Calculated properties

| formula | symmetry | case | method | result |
|---|---|---|---|---|
| A15 Ta3Sn | - | Co atom occupying a Sn lattice site (CoSn), 6.25% Co substitution | r²SCAN | density of electronic states g(E) within roughly 0.4 eV on either side of the Fermi level 0.919 states/eV per atom |
| TaRhNi2 | Amm2, No. 38 | neutral interstitial C (C_i), calculated in a cell of 32 atoms | HSE12 | density of electronic states g(E) within roughly 0.4 eV on either side of the Fermi level 0.229 states/eV per atom |
| Ca2ZnNSb | P4/mmm | neutral Ca vacancy, 30-atom cell | MGGAC | density of electronic states g(E) within roughly 0.4 eV on either side of the Fermi level 0.181 states/eV per atom |
| BaCrS3 | P63/mmc, No. 194 | Al atom occupying a Cr lattice site (AlCr), 1 out of 6 | GGA-PBEsol | density of electronic states g(E) within roughly 0.4 eV on either side of the Fermi level 0.509 states/eV per atom; spin polarization P close to the Fermi level 56.94 %; net magnetic moment of the simulation cell (spin only) 7.079 μ_B; maximum atom-resolved spin moment 1.712 μ_B |
| Ca2Pd6Sn | P-3, No. 147 | - | GGA-PBEsol | density of electronic states g(E) within roughly 0.4 eV on either side of the Fermi level 0.429 states/eV per atom |
| NiPd3Ge4 | Cc, No. 9 | - | GGA-PBEsol | density of electronic states g(E) within roughly 0.4 eV on either side of the Fermi level 0.297 states/eV per atom; mixing energy relative to NiGe and PdGe in the Pnma structure 23.54 meV per atom |
| ZrIrCo4 | F-43m, No. 216 | Zn atom occupying a Co lattice site (ZnCo), 1 out of 16 | r²SCAN | density of electronic states g(E) within roughly 0.4 eV on either side of the Fermi level 0.961 states/eV per atom; spin polarization P close to the Fermi level -52.61 %; net magnetic moment of the simulation cell (spin only) 25.84 μ_B; maximum atom-resolved spin moment 1.785 μ_B |
| Mg14CuAl | P-6m2 | - | GGA-PBEsol | density of electronic states g(E) within roughly 0.4 eV on either side of the Fermi level 0.353 states/eV per atom |
| ZrWO4 | I41/amd, No. 141 | Ta atom occupying a Zr lattice site (TaZr), 1 out of 4 | revTPSS | density of electronic states g(E) within roughly 0.4 eV on either side of the Fermi level 0.799 states/eV per atom |
| Y2RhGa6 | P-3, No. 147 | - | r²SCAN | density of electronic states g(E) within roughly 0.4 eV on either side of the Fermi level 0.513 states/eV per atom |
| Lu5Sn3O | Fmmm, No. 69 | P atom occupying an O lattice site (PO), 1 out of 4 | r2SCAN+SOC | density of electronic states g(E) within roughly 0.4 eV on either side of the Fermi level 0.557 states/eV per atom |
| LaZn2GaGe | P4/nmm, No. 129 | neutral vacant Ge site (VGe), calculated in a cell of 40 atoms | HSE06 | density of electronic states g(E) within roughly 0.4 eV on either side of the Fermi level 0.219 states/eV per atom |